First-principles data

## hexagonal InMnO3 (P63/mmc, No. 194), spins antiparallel between neighbouring (0001) planes
HSE03 results
calculated energy band gap: 0.0 eV